DFT results

ZnSrBa2S4 (No. 10) was studied in DFT (PBEsol), where its V/N equals 26 Å3/atom.
TlS3Cl (R3m) was studied in DFT (PBEsol) (remark: doubtful), where its harmonic average of the effective mass of holes over crystal directions equals 2.748 m_0.
Within PET-OMat-S (machine-learned potential), SnTi2 (No. 194) ((0001)-plane biaxial strain: -3%) is found to have a lowest optical-branch frequency at the BZ center (negative for an imaginary mode) of -53.33 cm^-1.
Fr2TlInCl6 (Fm-3m) was studied in r2SCAN meta-GGA, where its unit-cell parameter a equals 11.14 Å, its density ρ equals 4.702 g/cc and its mean nearest-neighbor separation equals 2.863 Å.
Cd3PbSe2S2 (No. 5) (under +3% shear between [001] and [010]) was studied in HSE06 hybrid DFT, where its computed band gap E_g equals 2.2 eV.
Within HSE06 hybrid DFT, BiIr2SbP2 (No. 4) is found to have an electron effective mass of 0.42 m_0.
Al3BP3As (Pmm2) was studied in r2SCAN meta-GGA, where its computed direct band gap equals 0.894 eV.
Within r2SCAN meta-GGA, Al3CuSr (No. 42) is found to have a density of states N(E) averaged over approximately E_F ± 0.4 eV of 0.360 states/eV per atom and a highest phonon frequency at q = 0 for the cell used in the calculation of 313.7 cm^-1.